DFT results

With EAM (force field), we obtain for Mo$_5$Ta$_3$ [Pmmm, no. 47] ((010) plane strained biaxially by -1.5%) a volume per atom of 16.1 Å3/atom. Calculations on Ge$_7$Sn$_5$ [P3, no. 143] (strained +1.2% in shear between [0001] and [11$\bar{2}$0]) with DFT-PBE yield a mean nearest-neighbour distance of 2.598 Å, a d$_{min}$(Sn–first shell) of 2.630 Å and a longest Sn bond length in the first coordination shell of 2.808 Å. With revPBE, we obtain for AlGa$_4$InN$_6$ [P3m1, no. 156] a calculated direct band gap of 1.111 eV. With DFT-PBEsol, we obtain for A15 GaNb$_3$ a N(E) within ~0.2 eV of E$_F$ of 1.496 states/eV per atom.